Relaxed structures from a DFT study of these cases:
- an O vacancy with added H near the interface of amorphous Al2O3 on SnO(001)
- an O vacancy near the interface of amorphous Al2O3 on SnO(001)

They can include metastable forms and reference structures, such as a clean host or a free molecule. Learned potentials proposed many of the starting structures, and made any amorphous part.

A periodic cell (Al50HO122Sn48, charge +1), relaxed in r2SCAN+rVV10:
221
Lattice="10.7281 0 0 0 10.7281 0 0 0 28.4067" pbc="T T T"
Sn 9.912 4.738 1.632
Sn 7.13 7.372 1.638
Sn 9.678 10.116 1.645
Sn 1.707 2.01 1.696
Sn 7.042 1.959 1.663
Sn 4.496 4.592 1.659
Sn 1.813 7.42 1.824
Sn 4.279 9.958 1.857
O 8.499 3.379 2.69
O 5.623 0.566 2.849
O 0.264 0.74 2.841
O 5.889 5.931 2.786
O 3.206 5.985 2.81
O 8.573 6.065 2.795
O 0.338 8.799 2.788
O 2.929 0.629 2.944
O 8.291 0.715 2.938
O 5.812 3.248 2.941
O 3.134 3.303 2.893
O 0.443 3.423 2.922
O 0.54 6.114 2.906
O 5.705 8.606 2.86
O 8.392 8.752 2.871
O 3.015 8.647 3.159
Sn 7.213 4.657 3.927
Sn 4.392 1.956 4.037
Sn 9.724 2.072 3.97
Sn 1.827 4.682 4.013
Sn 4.501 7.238 4.039
Sn 9.794 7.419 3.966
Sn 7.033 10.028 4.012
Sn 1.577 10.091 4.063
Sn 1.706 1.941 6.503
Sn 7.057 1.906 6.502
Sn 4.525 4.541 6.498
Sn 9.881 4.659 6.489
Sn 1.792 7.303 6.5
Sn 7.151 7.294 6.524
Sn 4.345 9.9 6.524
Sn 9.685 10.012 6.513
O 5.654 0.513 7.628
O 8.5 3.3 7.574
O 3.205 5.908 7.596
O 0.356 8.682 7.606
O 2.966 0.536 7.658
O 0.282 0.636 7.65
O 8.326 0.627 7.738
O 3.134 3.224 7.653
O 0.443 3.32 7.723
O 5.888 5.881 7.668
O 0.528 6.004 7.7
O 8.565 5.98 7.675
O 5.717 8.561 7.686
O 5.817 3.195 7.778
O 3.045 8.576 7.808
O 8.407 8.666 7.752
Sn 4.388 1.853 8.809
Sn 9.734 1.971 8.778
Sn 1.843 4.62 8.782
Sn 7.216 4.584 8.793
Sn 4.47 7.202 8.805
Sn 9.837 7.324 8.809
Sn 1.648 9.965 8.78
Sn 7.016 9.972 8.847
Sn 1.501 1.65 11.046
Sn 4.606 4.581 11.244
Sn 10.007 4.541 11.272
Sn 1.882 7.309 11.33
Sn 9.562 9.945 11.326
Sn 7.103 7.137 11.405
Sn 4.359 9.95 11.538
Sn 7.028 1.896 11.758
O 0.159 0.602 12.282
O 2.825 0.562 12.324
O 3.287 5.828 12.342
O 0.807 3.212 12.374
O 8.675 5.931 12.386
O 0.361 8.638 12.388
H 3.551 2.202 12.474
O 8.781 3.243 12.493
O 6.032 5.489 12.476
O 0.623 5.932 12.486
O 8.436 8.558 12.626
O 8.304 0.491 12.739
O 5.785 8.333 12.691
O 3.922 3.064 12.791
O 3.062 8.562 12.777
O 5.604 0.348 12.857
Sn 9.905 7.244 13.408
Sn 1.963 4.506 13.57
Sn 9.891 1.857 13.708
Sn 1.659 10.046 13.662
Sn 7.413 4.478 13.788
Sn 4.394 7.162 13.84
Sn 7.06 9.748 13.864
Sn 5.232 2.052 14.299
O 10.549 4.597 15.592
Al 10.461 6.569 15.891
O 1.572 6.287 16.039
O 3.15 8.821 16.329
Al 1.415 4.569 16.559
O 0.172 8.241 16.634
O 8.995 6.088 16.891
Al 1.951 7.753 16.938
O 2.656 3.513 16.982
Al 9.571 4.41 17.067
O 8.932 0.074 17.258
O 0.598 1.677 17.251
O 8.666 2.992 17.511
Al 3.909 9.823 17.518
O 5.858 4.059 17.599
Al 9.912 9.321 17.608
O 3.436 0.739 17.819
Al 9.737 1.55 17.839
Al 2.231 2.032 17.764
O 8.351 8.563 17.92
O 5.684 9.427 17.924
O 0.316 4.73 18.035
Al 7.37 10.237 18.135
Al 7.002 2.994 18.329
O 4.377 6.723 18.429
Al 8.389 6.874 18.355
O 6.737 1.253 18.642
O 1.749 7.125 18.618
O 6.778 6.656 18.855
Al 5.557 7.926 18.928
Al 5.771 5.156 18.966
O 3.052 9.349 19.016
O 0.007 9.459 19.181
Al 0.521 5.941 19.356
O 9.612 1.279 19.556
O 2.231 1.965 19.622
O 9.478 6.207 19.561
Al 3.263 6.184 19.654
Al 3.037 0.297 19.775
O 7.114 4.1 19.75
Al 1.609 8.598 19.899
O 7.706 10.141 19.922
O 1.923 5.032 20.145
Al 6.453 0.802 20.421
O 4.602 5.173 20.38
Al 9.556 10.1 20.421
O 4.588 0.602 20.6
O 0.566 7.303 20.747
O 5.7 8.42 20.656
Al 2.118 3.326 20.764
Al 10.002 2.058 21.037
O 3.016 7.393 20.982
O 1.927 10.024 21.042
Al 9.424 6.707 21.339
O 8.954 8.494 21.274
O 6.265 2.322 21.37
Al 7.264 3.912 21.531
Al 7.24 9.027 21.5
O 0.595 3.083 21.556
O 10.077 0.431 21.791
O 3.586 3.191 21.752
O 8.866 3.181 21.789
Al 4.644 1.813 21.922
O 7.872 5.831 21.856
Al 4.478 7.948 21.873
Al 1.496 6.459 22.054
O 6.875 10.706 22.062
Al 4.358 4.863 22.182
O 10.593 5.614 22.318
O 4.996 6.513 22.69
Al 2.114 9.515 22.709
Al 10.121 3.931 22.899
O 2.642 5.311 22.854
O 3.874 9.24 22.925
O 6.031 4.344 22.968
Al 6.737 6.36 23.112
O 6.91 8.259 23.061
O 1.506 7.88 23.196
Al 10.511 0.602 23.508
O 4.403 1.099 23.513
Al 7.396 0.63 23.581
O 1.376 10.646 23.805
O 10.502 2.322 23.89
O 7.303 2.289 24.089
O 8.959 10.698 24.089
O 9.121 4.427 24.31
Al 4.68 9.997 24.32
Al 5.875 3.372 24.639
O 4.009 3.695 24.602
Al 2.666 4.847 24.589
O 7.15 6.643 24.818
O 6.425 10.416 24.791
Al 1.456 7.472 24.905
Al 6.941 8.456 24.871
Al 3.743 1.854 25.051
O 1.078 4.323 25.153
O 5.143 8.424 25.229
Al 8.396 3.006 25.395
O 2.897 6.458 25.372
O 10.68 6.746 25.436
Al 0.497 2.568 25.538
O 3.607 10.63 25.591
O 2.106 1.86 25.662
Al 10.094 5.051 25.668
Al 1.691 0.028 25.772
O 5.301 2.053 25.849
O 1.427 8.94 25.78
O 10.699 0.612 25.937
O 6.988 4.042 25.87
Al 9.101 10.618 25.879
O 8.479 8.879 25.998
Al 7.071 5.725 26.323
Al 4.326 7.221 26.268
Al 6.324 0.76 26.397
O 8.029 1.202 26.393
O 9.863 3.345 26.419
Al 9.601 7.572 26.647
O 8.778 5.995 26.836
O 5.553 6.24 26.973
Al 3.889 10.009 27.342
O 3.422 8.255 27.4
Al 1.603 8.714 27.565
O 5.524 10.528 27.566
O 2.142 10.43 27.66
O 10.686 8.173 27.87

A periodic cell (Al50HO122Sn48, charge +1), relaxed in r2SCAN+rVV10:
221
Lattice="10.7281 0 0 0 10.7281 0 0 0 28.4067" pbc="T T T"
Sn 7.115 1.982 1.647
Sn 9.991 4.716 1.615
Sn 7.151 7.398 1.628
Sn 9.708 10.092 1.634
Sn 1.787 2.026 1.691
Sn 4.567 4.674 1.655
Sn 1.837 7.441 1.833
Sn 4.296 10.038 1.856
O 8.595 3.36 2.691
O 8.622 6.045 2.732
O 5.669 0.637 2.838
O 0.323 0.716 2.791
O 5.938 6.006 2.84
O 3.257 6.056 2.821
O 5.71 8.68 2.825
O 0.341 8.777 2.81
O 8.344 0.7 2.921
O 5.91 3.317 2.9
O 0.536 3.397 2.926
O 3.229 3.371 2.859
O 0.588 6.091 2.902
O 8.399 8.729 2.877
O 2.981 0.702 3.004
O 3.021 8.713 3.14
Sn 7.294 4.68 3.912
Sn 4.473 2.038 4.029
Sn 9.802 2.048 3.953
Sn 1.897 4.697 4.009
Sn 4.532 7.32 4.04
Sn 9.813 7.39 3.956
Sn 7.062 10.051 3.998
Sn 1.604 10.114 4.065
Sn 7.164 1.935 6.474
Sn 1.811 1.954 6.503
Sn 9.981 4.599 6.474
Sn 4.591 4.676 6.484
Sn 1.81 7.312 6.511
Sn 7.175 7.318 6.476
Sn 9.75 9.947 6.498
Sn 4.381 10.037 6.512
O 0.374 0.569 7.603
O 8.616 3.243 7.586
O 3.239 3.329 7.59
O 8.616 5.934 7.563
O 3.244 6.006 7.644
O 0.362 8.608 7.648
O 5.747 8.693 7.592
O 5.738 0.634 7.66
O 8.41 0.564 7.698
O 0.559 3.249 7.74
O 5.928 3.317 7.669
O 0.573 5.936 7.717
O 5.937 6.011 7.721
O 8.415 8.606 7.747
O 3.063 8.688 7.709
O 3.056 0.656 7.758
Sn 9.849 1.904 8.758
Sn 4.493 2.017 8.789
Sn 1.939 4.622 8.807
Sn 7.299 4.621 8.754
Sn 9.845 7.249 8.788
Sn 4.506 7.337 8.802
Sn 1.704 9.986 8.797
Sn 7.062 9.981 8.78
Sn 7.283 1.742 11.22
Sn 10.004 4.41 11.227
Sn 9.775 9.848 11.206
Sn 1.876 1.822 11.268
Sn 4.76 4.579 11.284
Sn 1.955 7.256 11.267
Sn 4.371 10.035 11.438
Sn 7.032 7.154 11.643
O 0.385 0.471 12.267
O 8.697 2.981 12.299
O 3.411 3.227 12.266
O 0.322 8.495 12.343
O 8.414 0.332 12.411
O 8.685 5.682 12.412
O 0.721 5.853 12.417
O 3.521 6.017 12.438
O 5.781 0.759 12.546
O 0.662 3.145 12.493
O 8.406 8.4 12.606
O 2.959 8.687 12.572
O 5.659 8.751 12.591
O 3.046 0.627 12.741
Sn 9.919 7.089 13.357
Sn 2.063 4.523 13.517
Sn 9.957 1.808 13.599
Sn 7.289 4.254 13.642
Sn 4.444 1.975 13.72
O 6.417 6.41 13.656
Sn 1.577 9.956 13.678
Sn 7.105 9.982 13.69
Sn 4.268 7.461 13.91
H 6.882 6.844 14.388
O 10.529 4.551 15.59
Al 10.426 6.512 15.884
O 1.539 6.258 16.047
O 3.057 8.833 16.377
Al 1.38 4.54 16.561
O 0.1 8.186 16.636
O 8.932 6.04 16.864
O 2.606 3.471 16.986
Al 9.528 4.362 17.048
Al 1.882 7.728 16.952
O 8.882 0.038 17.274
O 0.552 1.635 17.265
O 8.627 2.956 17.53
O 5.812 4.038 17.622
Al 9.857 9.281 17.614
Al 3.857 9.798 17.562
O 3.395 0.717 17.842
Al 2.181 2 17.784
Al 9.691 1.513 17.854
O 8.294 8.523 17.911
O 5.637 9.398 17.934
O 0.267 4.714 18.029
Al 7.321 10.21 18.149
Al 6.957 2.967 18.336
Al 8.343 6.831 18.342
O 4.329 6.709 18.443
O 1.7 7.107 18.631
O 6.692 1.226 18.658
O 6.735 6.625 18.863
Al 5.517 7.898 18.944
Al 5.734 5.124 18.99
O 3.017 9.328 19.061
O 10.687 9.425 19.184
Al 0.477 5.915 19.359
O 9.57 1.243 19.572
O 2.182 1.939 19.642
O 9.435 6.188 19.558
Al 3.221 6.162 19.667
Al 2.989 0.275 19.807
O 7.077 4.069 19.766
Al 1.561 8.573 19.916
O 7.662 10.107 19.93
O 1.881 5.005 20.145
Al 6.411 0.777 20.436
O 4.561 5.155 20.397
Al 9.515 10.077 20.43
O 4.544 0.58 20.622
O 5.66 8.392 20.671
Al 2.075 3.305 20.779
O 0.519 7.274 20.759
Al 9.961 2.031 21.049
O 2.969 7.364 21.001
O 1.868 10.001 21.064
Al 9.383 6.683 21.342
O 8.916 8.47 21.284
O 6.224 2.296 21.387
Al 7.225 3.885 21.545
Al 7.202 9.001 21.51
O 0.553 3.059 21.569
O 10.036 0.405 21.805
O 3.545 3.169 21.765
O 8.825 3.152 21.805
Al 4.604 1.793 21.939
O 7.832 5.807 21.864
Al 4.434 7.923 21.886
Al 1.451 6.435 22.069
O 6.841 10.681 22.072
Al 4.317 4.841 22.198
O 10.549 5.587 22.327
O 4.956 6.491 22.707
Al 2.07 9.489 22.728
Al 10.081 3.906 22.911
O 2.599 5.287 22.868
O 3.831 9.217 22.937
O 5.992 4.321 22.981
Al 6.699 6.337 23.122
O 6.873 8.235 23.072
O 1.462 7.854 23.212
Al 10.474 0.577 23.52
O 4.363 1.076 23.528
Al 7.362 0.606 23.591
O 1.337 10.622 23.824
O 10.466 2.297 23.905
O 7.265 2.265 24.101
O 8.923 10.674 24.103
O 9.084 4.402 24.324
Al 4.642 9.974 24.332
O 3.971 3.673 24.615
Al 2.627 4.824 24.604
Al 5.838 3.349 24.652
O 7.119 6.62 24.828
O 6.389 10.394 24.799
Al 1.418 7.446 24.922
Al 6.907 8.433 24.881
Al 3.705 1.831 25.066
O 1.042 4.299 25.17
O 5.108 8.401 25.235
Al 8.359 2.98 25.408
O 2.862 6.436 25.387
O 10.642 6.721 25.449
Al 0.46 2.542 25.553
O 3.572 10.608 25.606
O 2.069 1.836 25.678
Al 10.058 5.025 25.682
Al 1.654 0.004 25.79
O 1.396 8.913 25.797
O 5.264 2.031 25.863
O 6.952 4.018 25.883
Al 9.066 10.594 25.892
O 10.663 0.588 25.957
O 8.445 8.855 26.013
Al 7.037 5.702 26.332
Al 4.293 7.202 26.279
Al 6.291 0.737 26.401
O 7.994 1.181 26.402
O 9.826 3.32 26.433
Al 9.566 7.546 26.662
O 8.742 5.969 26.852
O 5.52 6.22 26.981
O 3.398 8.238 27.417
Al 3.857 9.993 27.358
Al 1.575 8.686 27.583
O 5.499 10.501 27.57
O 2.107 10.406 27.675
O 10.658 8.138 27.884

A periodic cell (Al50HO122Sn48, charge +1), relaxed in r2SCAN+rVV10:
221
Lattice="10.7281 0 0 0 10.7281 0 0 0 28.4067" pbc="T T T"
Sn 9.973 4.758 1.631
Sn 7.146 7.353 1.636
Sn 9.757 10.137 1.639
Sn 7.167 1.939 1.656
Sn 1.839 2.009 1.698
Sn 4.549 4.555 1.656
Sn 1.827 7.417 1.831
Sn 4.353 9.922 1.857
O 8.608 3.387 2.706
O 5.75 0.522 2.801
O 0.396 0.76 2.824
O 5.901 5.89 2.793
O 3.214 5.961 2.773
O 8.583 6.072 2.79
O 0.368 8.822 2.809
O 8.422 8.76 2.816
O 5.922 3.205 2.914
O 3.246 3.283 2.95
O 0.555 3.442 2.874
O 0.547 6.135 2.933
O 5.736 8.563 2.89
O 3.057 0.609 2.962
O 8.416 0.725 2.971
O 3.041 8.618 3.158
Sn 7.271 4.639 3.922
Sn 4.522 1.919 4.037
Sn 9.852 2.087 3.965
Sn 1.889 4.68 4.016
Sn 4.518 7.199 4.037
Sn 9.808 7.436 3.962
Sn 7.116 10.018 4
Sn 1.658 10.093 4.065
Sn 1.865 1.941 6.511
Sn 7.235 1.912 6.47
Sn 4.561 4.498 6.494
Sn 9.94 4.674 6.503
Sn 7.161 7.249 6.478
Sn 1.791 7.3 6.517
Sn 4.419 9.863 6.492
Sn 9.819 10.041 6.48
O 5.832 0.469 7.513
O 0.456 0.663 7.624
O 8.633 3.308 7.63
O 5.874 5.841 7.643
O 3.186 5.866 7.575
O 0.386 8.708 7.636
O 8.441 8.674 7.636
O 3.141 0.504 7.672
O 8.504 0.632 7.746
O 3.262 3.189 7.744
O 5.946 3.158 7.706
O 0.577 3.345 7.663
O 8.553 5.992 7.666
O 5.755 8.523 7.676
O 0.516 6.025 7.755
O 3.075 8.544 7.788
Sn 7.13 9.952 8.721
Sn 4.581 1.798 8.789
Sn 9.894 1.977 8.807
Sn 1.89 4.61 8.79
Sn 7.254 4.569 8.79
Sn 4.485 7.165 8.78
Sn 9.826 7.353 8.803
Sn 1.745 9.982 8.8
H 6.674 10.224 11.064
Sn 4.485 4.579 11.162
Sn 2.009 1.822 11.275
Sn 9.986 4.571 11.285
Sn 9.858 10.081 11.343
Sn 7.019 7.106 11.405
Sn 1.754 7.31 11.372
Sn 4.265 9.557 11.433
Sn 7.211 2.014 11.517
O 6.213 10.614 11.854
O 0.727 3.267 12.339
O 3.184 5.866 12.286
O 0.615 0.603 12.374
O 3.469 3.187 12.493
O 5.911 5.457 12.454
O 8.513 5.939 12.521
O 0.493 5.971 12.503
O 0.289 8.672 12.508
O 3.408 0.41 12.642
O 8.781 3.313 12.554
O 5.574 8.22 12.628
O 8.356 8.579 12.589
O 8.618 0.6 12.705
O 2.916 8.453 12.859
Sn 1.981 4.503 13.547
Sn 9.793 7.286 13.455
Sn 10.09 1.95 13.697
Sn 7.337 4.471 13.725
Sn 7.197 9.942 13.662
Sn 4.603 1.893 13.754
Sn 4.332 7.023 13.837
Sn 1.777 10.017 13.83
O 10.463 4.615 15.617
Al 10.394 6.576 15.922
O 1.502 6.297 16.06
O 3.094 8.823 16.361
Al 1.347 4.574 16.553
O 0.113 8.252 16.661
O 8.921 6.098 16.92
O 2.577 3.508 16.98
Al 1.893 7.754 16.964
Al 9.508 4.423 17.105
O 8.869 0.082 17.28
O 0.541 1.653 17.285
O 8.611 3 17.546
Al 3.856 9.826 17.549
O 5.798 4.075 17.646
Al 9.859 9.334 17.638
O 3.384 0.744 17.839
Al 2.173 2.033 17.781
Al 9.677 1.557 17.869
O 8.297 8.574 17.945
O 5.634 9.436 17.95
O 0.263 4.742 18.052
Al 7.314 10.25 18.17
Al 6.943 3.005 18.36
Al 8.335 6.887 18.39
O 4.327 6.738 18.462
O 1.697 7.136 18.645
O 6.685 1.263 18.676
O 6.728 6.672 18.9
Al 5.725 5.168 19.008
Al 5.504 7.939 18.962
O 3.005 9.358 19.049
O 10.683 9.468 19.21
Al 0.473 5.948 19.378
O 9.554 1.283 19.586
O 2.185 1.975 19.643
O 9.431 6.217 19.587
Al 3.214 6.194 19.683
Al 2.988 0.309 19.801
O 7.071 4.11 19.785
Al 1.558 8.608 19.927
O 7.655 10.147 19.952
O 1.875 5.04 20.166
O 4.553 5.188 20.416
Al 6.404 0.813 20.453
Al 9.506 10.11 20.45
O 4.538 0.613 20.629
O 5.648 8.435 20.689
Al 2.071 3.335 20.786
O 0.516 7.311 20.774
O 2.965 7.401 21.013
Al 9.953 2.067 21.063
O 1.877 10.035 21.071
O 8.906 8.503 21.301
O 6.216 2.332 21.403
Al 9.379 6.716 21.367
Al 7.192 9.037 21.529
O 0.548 3.091 21.578
Al 7.219 3.921 21.563
O 10.032 0.44 21.819
O 3.536 3.201 21.779
O 8.82 3.188 21.821
O 7.828 5.841 21.886
Al 4.427 7.956 21.903
Al 4.595 1.824 21.951
Al 1.449 6.47 22.082
O 6.83 10.716 22.092
Al 4.31 4.873 22.214
O 10.547 5.622 22.346
O 4.949 6.524 22.723
Al 2.067 9.526 22.737
Al 10.077 3.939 22.927
O 2.594 5.321 22.882
O 5.986 4.355 22.998
O 3.826 9.249 22.954
Al 6.692 6.371 23.141
O 6.866 8.269 23.09
O 1.458 7.891 23.224
Al 10.469 0.612 23.534
O 4.356 1.108 23.542
Al 7.356 0.641 23.609
O 1.333 10.656 23.835
O 10.463 2.332 23.919
O 7.26 2.3 24.116
O 8.919 10.709 24.117
O 9.079 4.435 24.34
Al 4.637 10.008 24.346
O 3.964 3.706 24.627
Al 2.62 4.856 24.617
Al 5.832 3.384 24.666
O 7.11 6.654 24.846
O 6.383 10.428 24.817
Al 1.412 7.483 24.933
Al 6.901 8.467 24.899
Al 3.699 1.865 25.079
O 1.036 4.332 25.185
O 5.103 8.436 25.255
Al 8.354 3.014 25.423
O 2.854 6.469 25.396
O 10.638 6.755 25.464
Al 0.455 2.576 25.569
O 3.564 10.639 25.619
O 2.064 1.868 25.695
Al 10.053 5.059 25.698
Al 1.649 0.037 25.805
O 1.383 8.949 25.811
O 5.258 2.065 25.875
O 6.946 4.051 25.898
Al 9.062 10.628 25.907
O 10.659 0.622 25.972
O 8.438 8.89 26.028
Al 7.03 5.734 26.35
Al 4.286 7.227 26.288
Al 6.284 0.774 26.417
O 7.989 1.215 26.415
O 9.821 3.353 26.449
Al 9.56 7.58 26.676
O 8.736 6.003 26.864
O 5.508 6.245 26.996
O 3.385 8.262 27.419
Al 3.853 10.014 27.365
Al 1.567 8.715 27.595
O 5.486 10.544 27.588
O 2.108 10.432 27.696
O 10.647 8.178 27.9

A periodic cell (Al50HO122Sn48, charge +3), relaxed in HSE06+D3(BJ):
221
Lattice="10.7281 0 0 0 10.7281 0 0 0 28.4067" pbc="T T T"
Sn 7.064 2.008 1.626
Sn 4.512 4.706 1.613
Sn 9.935 4.781 1.602
Sn 7.112 7.421 1.606
Sn 9.65 10.159 1.636
Sn 1.718 2.121 1.67
Sn 1.764 7.555 1.827
Sn 4.23 10.078 1.834
O 8.537 3.393 2.639
O 8.575 6.081 2.725
O 3.196 6.153 2.707
O 5.603 0.645 2.795
O 0.261 0.82 2.753
O 3.175 3.45 2.847
O 5.888 6.012 2.791
O 5.642 8.696 2.761
O 8.336 8.76 2.846
O 0.282 8.877 2.827
O 8.284 0.731 2.897
O 2.925 0.77 2.92
O 5.858 3.321 2.862
O 0.481 3.502 2.914
O 0.538 6.198 2.852
O 2.963 8.798 3.107
Sn 9.74 2.119 3.922
Sn 7.236 4.703 3.874
Sn 9.756 7.45 3.937
Sn 4.415 2.076 3.982
Sn 1.851 4.798 3.962
Sn 4.481 7.347 3.972
Sn 6.996 10.076 3.955
Sn 1.555 10.217 4.032
Sn 7.107 1.97 6.406
Sn 1.736 2.065 6.431
Sn 4.57 4.688 6.423
Sn 9.936 4.689 6.411
Sn 7.16 7.343 6.415
Sn 4.326 10.041 6.42
Sn 9.702 10.044 6.448
Sn 1.794 7.441 6.45
O 5.664 0.622 7.526
O 0.307 0.714 7.515
O 8.565 3.313 7.502
O 8.607 5.996 7.529
O 3.234 6.075 7.517
O 5.71 8.677 7.519
O 8.345 0.63 7.63
O 2.984 0.712 7.583
O 3.195 3.398 7.577
O 5.925 5.992 7.625
O 0.562 6.077 7.617
O 0.333 8.752 7.622
O 5.884 3.3 7.653
O 0.511 3.396 7.711
O 3.038 8.748 7.73
O 8.388 8.654 7.684
Sn 4.433 1.984 8.69
Sn 9.787 1.999 8.689
Sn 7.266 4.641 8.678
Sn 1.905 4.748 8.68
Sn 9.826 7.344 8.708
Sn 4.494 7.365 8.709
Sn 6.999 10.015 8.692
Sn 1.665 10.117 8.723
Sn 10.309 4.628 11.146
Sn 4.505 4.693 11.082
Sn 9.758 10.065 11.104
Sn 7.233 1.687 11.21
Sn 1.828 1.89 11.252
Sn 7.271 6.901 11.365
Sn 1.996 7.436 11.372
Sn 4.37 10.199 11.447
O 8.045 0.023 12.213
O 0.067 0.777 12.19
O 3.313 3.354 12.195
O 6.186 5.322 12.337
O 0.772 5.995 12.347
O 3.459 6.079 12.283
O 2.744 0.382 12.421
O 5.493 1.124 12.392
O 8.882 5.671 12.382
O 0.044 8.754 12.448
H 4.812 1.805 12.533
O 8.297 2.891 12.589
O 0.56 3.344 12.592
O 5.379 8.953 12.843
O 8.047 7.976 13.048
O 2.614 8.383 13.152
Sn 9.938 7.181 13.443
Sn 2.187 4.557 13.457
Sn 9.952 2.007 13.653
Sn 7.537 4.522 13.676
Sn 7.13 9.702 13.796
Sn 1.476 10.052 13.755
Sn 4.294 7.439 13.901
O 10.685 4.621 15.565
Al 10.615 6.653 15.945
O 1.753 6.275 16.227
Sn 4.677 2.752 16.349
O 3.285 8.834 16.38
Al 1.466 4.559 16.537
O 0.023 8.245 16.642
Al 9.605 4.395 16.934
O 9.018 6.049 16.854
O 2.721 3.447 17.078
O 8.6 2.997 17.233
Al 2.602 7.483 17.184
O 3.645 0.99 17.278
O 0.565 1.624 17.322
O 8.891 0.013 17.403
Al 3.912 9.974 17.503
Al 9.653 1.573 17.732
Al 9.828 9.223 17.666
Al 2.176 1.887 17.804
O 5.795 3.606 17.9
O 0.318 4.659 18.01
O 8.229 8.479 18.037
O 5.627 9.415 17.998
Al 7.337 10.153 18.236
Al 8.294 6.754 18.289
O 4.042 6.942 18.285
Al 7.381 2.742 18.621
O 6.59 6.441 18.625
O 6.645 1.105 18.72
O 1.649 7.136 18.691
Al 5.494 7.835 18.839
O 2.823 9.66 18.912
Al 5.874 4.877 19.14
Al 0.439 5.884 19.34
O 10.608 9.392 19.283
O 9.105 1.938 19.372
O 2.264 1.808 19.606
O 9.371 6.134 19.555
Al 3.174 6.186 19.675
O 7.224 4.024 19.862
Al 1.488 8.544 19.9
O 7.725 10.064 20.023
Al 2.873 0.181 20.148
O 1.891 4.967 20.096
O 4.559 5.189 20.281
Al 6.367 0.687 20.492
O 5.66 8.279 20.587
Al 9.459 9.75 20.582
O 4.496 0.524 20.696
Al 2.049 3.26 20.712
O 0.478 7.197 20.784
Al 9.819 2.081 20.926
O 2.983 7.425 20.934
O 1.808 9.869 21.149
O 6.213 2.247 21.364
O 0.507 2.973 21.406
Al 9.304 6.519 21.363
O 8.827 8.297 21.409
Al 7.118 8.92 21.536
O 9.968 0.408 21.582
O 3.545 3.146 21.655
Al 7.215 3.815 21.688
O 8.788 3.084 21.908
O 7.751 5.71 21.897
Al 4.441 7.893 21.876
Al 4.604 1.788 21.976
Al 1.351 6.341 22.11
O 6.737 10.595 22.093
Al 4.249 4.793 22.176
O 10.488 5.468 22.312
O 4.882 6.413 22.641
O 2.543 5.204 22.83
Al 2.031 9.342 22.815
O 3.8 9.16 22.932
Al 10.057 3.81 22.967
O 5.895 4.255 22.968
O 6.699 8.154 23.048
Al 6.601 6.266 23.131
O 1.426 7.726 23.244
Al 10.432 0.55 23.364
O 4.313 1.046 23.52
Al 7.279 0.562 23.596
O 10.511 2.234 23.816
O 1.234 10.536 23.761
O 8.889 10.661 23.98
O 7.165 2.226 24.067
O 9.011 4.309 24.322
Al 4.59 9.894 24.357
O 3.899 3.59 24.59
Al 2.562 4.741 24.597
Al 5.742 3.273 24.683
O 7.047 6.557 24.805
O 6.334 10.317 24.777
Al 6.824 8.363 24.879
Al 1.366 7.351 24.972
Al 3.64 1.736 25.077
O 0.959 4.222 25.099
O 5.037 8.325 25.221
Al 8.265 2.909 25.42
O 2.809 6.339 25.383
O 10.577 6.632 25.424
Al 0.392 2.446 25.521
O 3.507 10.555 25.586
O 2.002 1.766 25.655
Al 9.981 4.946 25.68
O 1.353 8.85 25.772
Al 9.024 10.53 25.792
Al 1.583 10.668 25.807
O 10.597 0.54 25.913
O 5.199 1.958 25.868
O 6.871 3.958 25.872
O 8.393 8.799 25.904
O 7.936 1.114 26.3
Al 6.968 5.642 26.322
Al 4.224 7.142 26.29
Al 6.235 0.666 26.398
O 9.763 3.231 26.394
Al 9.494 7.485 26.614
O 8.674 5.905 26.804
O 5.457 6.16 26.953
O 3.325 8.182 27.397
Al 3.788 9.934 27.396
O 5.452 10.394 27.515
Al 1.497 8.637 27.601
O 2.031 10.358 27.639
O 10.566 8.106 27.808
